With DFT (PBEsol), we obtain for a (10-11)-oriented Li2UN2 surface (P-3m1) (10.5 Å film) a total magnetic moment per atom of 0.38 μB/atom.
With HSE06 hybrid DFT, we obtain for a (010)-oriented TiMo3 surface (Immm) (8.8 Å film) a theoretical E_gap of 0.00 eV.
With rev-vdW-DF2, we obtain for Sc2PdCuAl4 (Amm2) an average DOS within approximately ±0.2 eV of the Fermi level of 0.325 states/eV per atom.
With r²SCAN+SOC, we obtain for Ta10IrPd (P-1) an atomic volume of 17.3 Å³/atom.
Calculations on a neutral Sb-on-Pb antisite defect (next to 3 Sb) in K2Pb2AsSb (P3m1) (24-atom cell, from the pure elements) with BEEF-vdW (remark: doubtful: it includes the strain energy of another functional's geometry) yield a formation energy of 0.22 eV.
With r2SCAN meta-GGA, we obtain for a neutral Si-on-Ni antisite defect in La2NiCuSi4 (Amm2) (32-atom cell, from the pure elements) a formation energy of 1.52 eV.
With r2SCAN meta-GGA, we obtain for Cs7RbAs2I2 (Pm) an atomic volume of 58.3 Å³/atom.
With HSE06 hybrid DFT, we obtain for Ba2AgO3 (Immm) an average DOS within approximately ±0.4 eV of the Fermi level of 0.086 states/eV per atom, a Hill-averaged shear modulus G_H of 39.26 GPa, an E_Hill of 101.9 GPa and a Poisson's ratio (Hill) of 0.298.
Calculations on a (001)-oriented VSiO3 surface (C2/c) (5.0 Å film) with r2SCAN meta-GGA (remark: not the ground state) yield a total magnetic moment per atom of 0.40 μB/atom.
With DFT (PBEsol), we obtain for a (001) film of HfVO4 (about 10 Å thick ({110} on the underlying tetragonal axes), with Se for the outermost O) (remark: doubtful) an average DOS within approximately ±0.2 eV of the Fermi level of 0.442 states/eV per atom and a spin polarization near E_F of 93.33 %.
With r2SCAN meta-GGA, we obtain for the (11-20) surface of RbGeO6I (P312) (5.1 Å film) an ionization potential (IP) of 6.10 eV.
With r2SCAN meta-GGA, we obtain for a neutral O-site vacancy (4-fold site) in calcium titanium trioxide (Imma) (40-atom cell) a maximum change in position of a host atom of 0.130 Å.
With r²SCAN+D3(BJ), we obtain for BaPbI (R-3m) a ΔH_f of -1.44 eV per atom.
Calculations on a neutral Sb-on-Se antisite defect in CrSbSe (P2_13) (24-atom cell) with DFT (PBEsol) (remark: doubtful: the moment doesn't fit the electron count, so bands are partly filled on this k-mesh) yield a total spin moment m_s of the cell of 24.04 Bohr magnetons and a highest spin magnetic moment among all atomic sites of 2.922 Bohr magnetons.
With vdW-DF2, we obtain for Ga substituting for Pt in PtTe2 (C2/m) (1 in 12) an average DOS within approximately ±0.4 eV of the Fermi level of 0.336 states/eV per atom.
With DFT-LDA, we obtain for Ba2CaMgGe2 (Pmc2_1) (remark: doubtful: it includes the strain energy of another functional's geometry) a ΔH_f of -0.65 eV per atom.
Calculations on I incorporated on the Se sublattice in Ag2CdSnS2Se2 (C2) (1 in 8) with DFT (PBEsol) yield a theoretical E_gap (HOMO-LUMO) of 0.000 eV.
With TASK, we obtain for a (010)-oriented Mg2CdTe3 surface (Cc) (13.7 Å film) a theoretical E_gap of 3.52 eV.
Calculations on Rb7KH2Cl2Br4 (Cm) with DFT (PBEsol) (remark: doubtful) yield a directionally averaged hole effective mass (harmonic mean) of 4.129 m0.
Calculations on HfTiGe4 (C2/m) with DFT (PBEsol) yield a lowest Γ-point phonon frequency excluding acoustic modes (imaginary reported as negative) of 92.59 cm-1.
Calculations on CaInGe (P6_3/mmc) with rev-vdW-DF2 yield an average DOS within approximately ±0.4 eV of the Fermi level of 0.215 states/eV per atom, a Hill-averaged shear modulus G_H of 23.38 GPa, an E_Hill of 59.07 GPa, an elastic stiffness c11 of 79.98 GPa, an elastic stiffness c12 of 39.55 GPa and an elastic stiffness c13 of 27.12 GPa.
With PET-OMat-S (machine-learned potential), we obtain for Pb incorporated on the As sublattice in Pd7CuAs2 (I4/mmm) (1 in 6) a substitutional energy of 1.02 eV.
With r2SCAN meta-GGA, we obtain for a (100)-oriented CaPt2Ga2 surface (I4/mmm) (4.1 Å film) an avg. NN distance r_NN of 2.573 Å, a separation of the film's two opposite outermost atomic planes of 2.115 Å and a closest atom–atom distance of 2.477 Å.
With r2SCAN meta-GGA, we obtain for the (10-10) surface of Sc2Hf3N4 (P-3m1) (5.5 Å film) an avg. NN distance r_NN of 2.085 Å, a separation of the film's two opposite outermost atomic planes of 4.335 Å and a closest atom–atom distance of 2.007 Å.